We ran HSE06+D3 on Bi2CuInO6 (space group P-1) and found that its volume is 13 Å³/atom.
We ran DFT (r2SCAN) on SrMnO$_2$ (space group Cmc2$_1$, orthorhombic) and found that its formation energy is -2.4 eV/atom.
When Ga$_2$NbO$_5$ (space group Pc, monoclinic) is calculated with DFT (r2SCAN), the calculated band gap is 1.4 eV.
When Fe5GeSi4 (space group P212121) is calculated with DFT (r2SCAN), the shear modulus is 111 GPa and the Young's modulus is 278 GPa.
When Mn$_2$Zn$_3$Sb$_4$ (space group P$\bar{3}$m1, trigonal) is calculated with r²SCAN+rVV10, the largest atomic moment is 4.14 μB, the magnetisation is 0.49 T, the size of the spin polarisation at Fermi level is 67 % and the lead of parallel spins over the best other order is 32 meV per magnetic atom.
When Na2Sn2Se3 (space group Cc) is calculated with hybrid DFT (HSE06), the calculated band gap is 1.9 eV.
We ran hybrid DFT (HSE06) on Ge$_2$ClF$_3$ (space group P2$_1$3, cubic) and found that its calculated least direct gap is 5.02 eV.
When MnRu$_3$ (space group Pm$\bar{3}$m, cubic) is calculated with DFT (r2SCAN), the shear modulus is 133 GPa and the Young's modulus is 331 GPa.
We ran r²SCAN+rVV10 on IrWO$_5$ (space group P2$_1$, monoclinic) (remark: the magnetic order is undecided) and found that its magnetic moment is 0.1 μB/atom.
When SiTeO$_5$ (space group P$\bar{3}$c1, trigonal) is calculated with r²SCAN+rVV10, the formation energy is -1.9 eV/atom.
When LaGaO$_2$ (space group P2$_1$, monoclinic) (spin-unpolarized) is calculated with DFT (r2SCAN), the formation energy is -2.6 eV/atom.
We ran r²SCAN+rVV10 on YBiCoS$_5$ (space group P$\bar{1}$, triclinic) and found that its formation energy is -1.0 eV/atom.
We ran DFT (r2SCAN) on Li6O2(O2) (space group P2/m) and found that its formation energy is -1.7 eV/atom.
We ran r²SCAN+U on the (101) facet of AgFe$_2$OF$_5$ (space group Pmma, orthorhombic) and found that its surface energy is 0.6 J/m2.
We ran r²SCAN+rVV10 on the (0001) surface of Li5MgSbTe2 (space group P-3m1) and found that its ionization potential is 3.9 eV.
When Mn3FeB16 (space group P2/m) is calculated with DFT (r2SCAN) (remark: the magnetic order is undecided), the size of the spin polarisation at Fermi level is 3 % and the lead of parallel spins over the best other order is -10 meV per magnetic atom.
We ran r²SCAN+rVV10 on BiCuTiO4 (space group Pmc21) and found that its formation energy is -2.0 eV/atom.
We ran hybrid DFT (HSE06) on K$_2$NaLiNb$_4$O$_8$ (space group P$\bar{3}$m1, trigonal) and found that its calculated band gap with spin-orbit coupling is 2.23 eV.
We ran DFT (r2SCAN) on SrCu$_4$O$_3$ (space group I$\bar{4}$, tetragonal) and found that its volume is 15 Å³/atom.
When W$_3$CrPt$_8$ (space group Fmmm, orthorhombic) is calculated with DFT (r2SCAN), the formation energy is -0.3 eV/atom.
We ran DFT (r2SCAN) on the (103) surface of NaMn2NS (space group P4mm) (remark: may be polar) and found that its surface energy is 0.7 J/m2.
When the (20$\bar{2}$1) facet of Ti$_3$Cr$_3$Ge$_2$Si (space group P$\bar{6}$2m, hexagonal) is calculated with DFT (r2SCAN), the surface energy is 2.1 J/m2.
When MgZnO$_2$ (space group Pmc2$_1$, orthorhombic) is calculated with DFT (r2SCAN), the bulk modulus is 137 GPa.
When Y$_3$IrO$_6$ (space group R$\bar{3}$, rhombohedral) is calculated with DFT (r2SCAN), the density is 6.83 g/cm³, the energy above competing phases is 78 meV/atom and the cohesive energy is 6.70 eV/atom.
When BaFe$_2$TiO$_6$ (space group Cm, monoclinic) is calculated with r²SCAN+U (remark: the magnetic order is undecided), the magnetic moment is 0.1 μB/atom.
We ran DFT (r2SCAN) on BaYScZrO$_6$ (space group R3, rhombohedral) and found that its magnetic moment is 0.0 μB/atom.
When BaMnGa3 (space group Pm-3m) is calculated with SCAN, the density is 6.05 g/cm³ and the states at Fermi level is 0.09 per eV per atom.
When the (10$\bar{1}$0) facet of Y$_6$CrTe$_2$ (space group P$\bar{6}$2m, hexagonal) is calculated with DFT (r2SCAN), the work function is 3.0 eV.
When dicesium disulfide (space group Immm, orthorhombic) is calculated with r²SCAN+rVV10, the magnetic moment is 0.0 μB/atom.
When Mn$_3$WN$_4$ (space group Pmn2$_1$, orthorhombic) is calculated with DFT (r2SCAN), the shear modulus is 44 GPa and the Young's modulus is 120 GPa.
When CrMnAsF (space group Pmmn) is calculated with r²SCAN+rVV10 (remark: the magnetic order is undecided), the magnetic moment is 0.0 μB/atom.
When W$_2$Re$_{10}$C$_7$ (space group R$\bar{3}$m, rhombohedral) is calculated with DFT (r2SCAN), the density is 17.94 g/cm³, the energy above competing phases is 29 meV/atom, the cohesive energy is 7.69 eV/atom and the states at Fermi level is 0.21 per eV per atom.